HSE06+D3(BJ) predicts that monoclinic CBr₄ (P = 6 GPa) has a lowest optical-branch frequency at the BZ center (negative for an imaginary mode) of 27.20 cm-1.

PET-OMat-S+D3(BJ) (machine-learned potential) gives CIP (space group Pmmn) a lowest optical-branch frequency at the BZ center (negative for an imaginary mode) of 33.86 cm-1.